LuScIn₂N₄ (space group P2/m, #10) by r²SCAN → mean distance between the lutetium site and the 6 closest atoms 2.325 Å